[r²SCAN] Al on Ga's site with added H near the interface of amorphous Al2O3 on β-Ga2O3(-201), site 7.0 Å deep in the β-Ga2O3 layer from interface 1 (remark: one site in one model; its depth differs with its charge; not checked against measurements): binding energy (positive if bound) relative to interstitial H 4.3 Å into the β-Ga2O3 (Fermi level at the VBM of β-Ga2O3) = 0.01 eV, binding energy (positive if bound) relative to interstitial H 4.3 Å into the β-Ga2O3 (Fermi level at mid-gap of β-Ga2O3) = 0.01 eV, binding energy (positive if bound) relative to interstitial H 4.3 Å into the β-Ga2O3 (Fermi level at the CBM of β-Ga2O3) = 0.01 eV